{"formula": "ordered In0.25Al0.75Sb", "sg": "P-43m, no. 215", "xc": "r2SCAN+rVV10", "volume [Å³/atom]": 30.4}
{"formula": "LaAlTeO6", "sg": "P-6c2, no. 188", "xc": "r2SCAN", "volume [Å³/atom]": 12.9}
{"formula": "ordered CdAs0.5P0.5", "sg": "P21/c, no. 14", "xc": "r2SCAN+rVV10", "volume [Å³/atom]": 22.4}
{"formula": "TiTaO4", "sg": "P21/c, no. 14", "xc": "r2SCAN+U", "volume [Å³/atom]": 11.4}
{"formula": "Ga4GeSe4", "sg": "Pa-3", "xc": "HSEsol", "volume [Å³/atom]": 23.0}
{"formula": "Pb8S11", "sg": "C2, no. 5", "xc": "optB86b-vdW", "volume [Å³/atom]": 26.0}
{"formula": "LiTmMgS3", "sg": "Imm2, no. 44", "xc": "r2SCAN+rVV10", "volume [Å³/atom]": 18.7}
{"formula": "GaCl2F", "sg": "Immm", "xc": "r2SCAN+rVV10", "volume [Å³/atom]": 18.9}